Computed values

Ca4CuIn12 [Im-3m] | r2SCAN | volume: 25.0 Å3/atom